- orthorhombic LiZnCl3 (lithium zinc chloride) (No. 36): PET-MAD-S 1.6+D3(BJ) (machine-learned potential) volume per atom 21 Å³ per atom